Compound	Space group	Functional	Average surface energy of the equilibrium crystal shape [J m-2]	Fraction of the Wulff shape covered by the predominant {hkl} family [%]	Wulff shape flatness	Elongation of the equilibrium crystal habit	Sphericity of the equilibrium crystal shape	Formation energy of a 5 nm nanoparticle [eV per atom]
Sr5Ta6O20	P-1, #2	r²SCAN	0.85	48	2.28	1.05	0.81	-3.194